Simulation summary

r²SCAN+rVV10 predicts that C20H16Cl2N4O8Pt (space group P-1) has a minimum hydrogen–carbon bond distance d_min of 1.08 Å, a minimum nitrogen–carbon bond distance d_min of 1.34 Å, a minimum oxygen–chlorine bond distance d_min of 1.45 Å and a minimum nitrogen–platinum bond distance d_min of 2.02 Å.

r²SCAN+rVV10 gives KGaCl4 (space group Pnna) a minimum gallium–chlorine bond distance d_min of 2.19 Å and a minimum potassium–chlorine bond distance d_min of 3.18 Å.

r2SCAN predicts that BaYNb6Cl18 (space group R3) has a minimum niobium–chlorine bond distance d_min of 2.44 Å, a minimum yttrium–chlorine bond distance d_min of 2.61 Å and a minimum barium–chlorine bond distance d_min of 3.36 Å.

r2SCAN gives SrEu(CN2)I2 (space group Cm) a minimum carbon–nitrogen bond distance d_min of 1.23 Å, a minimum europium–nitrogen bond distance d_min of 2.58 Å, a minimum strontium–nitrogen bond distance d_min of 2.61 Å, a minimum europium–iodine bond distance d_min of 3.28 Å and a minimum strontium–iodine bond distance d_min of 3.30 Å.